Simulation summary

Q: What does r2SCAN+rVV10 give for half-Heusler ZrPdPb?
A: The magnetization M is 0.0 Bohr magnetons per atom.

Q: What does r2SCAN+rVV10 give for Ga1 Nb1 O6 Pb1 (space group P312)?
A: The magnetization M is 0.0 Bohr magnetons per atom.